Computed values

monoclinic hafnium oxide (space group P21/c), fluorine-hydrogen pair (F_O–H_i), O site type: 3 × Hf at mean 2.08 Å, spin polarization 1 μB at q = +1 and 0 μB at q = 0, metastable minimum used for q = +1 by HISS (remark: one charge is never the lowest (negative U); such values missed their lab check) → vertical emission energy for radiative capture of an electron by the defect in charge state +1 1.39 eV, E_opt (vertical), electron photoionization to the conduction band from charge 0 5.68 eV